Simulation summary

elementary step HCOOH* → HCO* + OH* over Mo(110) in the presence of 2.9 preadsorbed (CH3)3CN species per nm², cell cross-section 1.75 nm^2; RPBE//rev-vdW-DF2; reverse activation barrier from the separately adsorbed products 1.80 eV